Simulation summary

F6HgLi2Ni (P21/c) by r2SCAN+U -> E(VB) − E(VB−1) in the spin channel of the valence-band maximum 0.00 eV
KNpRhS3 (Cmcm) by DFT-r2SCAN -> E(VB) − E(VB−1) in the spin channel of the valence-band maximum 0.00 eV
Cr2Na3ScTe6 (C2/m) by r2SCAN+rVV10 -> E(VB) − E(VB−1) in the spin channel of the valence-band maximum 0.00 eV
H3MnRb (P63/mmc) by DFT-r2SCAN -> E(VB) − E(VB−1) in the spin channel of the valence-band maximum 0.00 eV
Ca2AgFeO3Se (P4/nmm) by DFT-r2SCAN -> E(VB) − E(VB−1) in the spin channel of the valence-band maximum 0.00 eV
CuEuFSe (P4/nmm) by DFT-r2SCAN -> E(VB) − E(VB−1) in the spin channel of the valence-band maximum 0.00 eV, absolute VBM↑–VBM↓ separation 1.33 eV
BiBr6KMn (P-31c) by r2SCAN+U+rVV10 -> E(VB) − E(VB−1) in the spin channel of the valence-band maximum 0.00 eV
GdO9Sb3 (P21/m) by DFT-r2SCAN -> E(VB) − E(VB−1) in the spin channel of the valence-band maximum 0.00 eV
LiPbMnO4 (Imma) by r2SCAN+U -> E(VB) − E(VB−1) in the spin channel of the valence-band maximum 0.86 eV
CsCuF6Fe (P1) by r2SCAN+U -> E(VB) − E(VB−1) in the spin channel of the valence-band maximum 0.02 eV
C16H20CuN4O6 (P-1) by r2SCAN+rVV10 -> E(VB) − E(VB−1) in the spin channel of the valence-band maximum 0.15 eV, absolute VBM↑–VBM↓ separation 0.14 eV
MoO24P6Ta3 (R3) by r2SCAN+U -> E(VB) − E(VB−1) in the spin channel of the valence-band maximum 0.00 eV, absolute VBM↑–VBM↓ separation 1.86 eV
AlBaO6Os (P312) by DFT-r2SCAN -> E(VB) − E(VB−1) in the spin channel of the valence-band maximum 1.45 eV
As2CrKO7 (P-1) by r2SCAN+U -> E(VB) − E(VB−1) in the spin channel of the valence-band maximum 0.03 eV
NaAuUS3 (Cmcm) by DFT-r2SCAN -> E(VB) − E(VB−1) in the spin channel of the valence-band maximum 0.00 eV
MnSe5Zn4 (Cm) by DFT-r2SCAN -> E(VB) − E(VB−1) in the spin channel of the valence-band maximum 0.01 eV
FeNi2O6Ta (R3) by r2SCAN+U -> E(VB) − E(VB−1) in the spin channel of the valence-band maximum 0.00 eV
CeCoF6 (R-3m) by r2SCAN+U -> E(VB) − E(VB−1) in the spin channel of the valence-band maximum 0.00 eV
PdAsO4·H2O (C2/c) by DFT-r2SCAN -> E(VB) − E(VB−1) in the spin channel of the valence-band maximum 0.00 eV
CoRhTiSe4 (Cm) by DFT-r2SCAN -> E(VB) − E(VB−1) in the spin channel of the valence-band maximum 0.25 eV
GdYS2F2 (P4mm) by DFT-r2SCAN -> E(VB) − E(VB−1) in the spin channel of the valence-band maximum 0.00 eV
BaO6Os2 (P-31m) by DFT-r2SCAN -> E(VB) − E(VB−1) in the spin channel of the valence-band maximum 0.53 eV
Ca2MnO3 (P-3m1) by r2SCAN+U -> E(VB) − E(VB−1) in the spin channel of the valence-band maximum 0.00 eV
FeH2O10P3 (P21/c) by r2SCAN+U -> E(VB) − E(VB−1) in the spin channel of the valence-band maximum 0.00 eV
BiK3Pu2Te6 (C2/m) by r2SCAN+rVV10 -> E(VB) − E(VB−1) in the spin channel of the valence-band maximum 0.04 eV
Sr5Mn5O13 (P4/m) by r2SCAN+U -> E(VB) − E(VB−1) in the spin channel of the valence-band maximum 0.11 eV
Ba4Cu3O9Sn (Pm-3n) by DFT-r2SCAN -> E(VB) − E(VB−1) in the spin channel of the valence-band maximum 0.00 eV
Eu2GeS4 (P21) by DFT-r2SCAN -> E(VB) − E(VB−1) in the spin channel of the valence-band maximum 0.00 eV, absolute VBM↑–VBM↓ separation 2.44 eV
Bi3RuO7 (C2221) by DFT-r2SCAN -> E(VB) − E(VB−1) in the spin channel of the valence-band maximum 0.00 eV
LiPbPuCl6 (P-31c) by r2SCAN+rVV10 -> E(VB) − E(VB−1) in the spin channel of the valence-band maximum 0.00 eV, absolute VBM↑–VBM↓ separation 1.69 eV
Br6PaTl2 (P21/c) by r2SCAN+rVV10 -> E(VB) − E(VB−1) in the spin channel of the valence-band maximum 0.00 eV, absolute VBM↑–VBM↓ separation 2.01 eV
brownmillerite Ca2FeMnO5 by r2SCAN+U -> E(VB) − E(VB−1) in the spin channel of the valence-band maximum 0.00 eV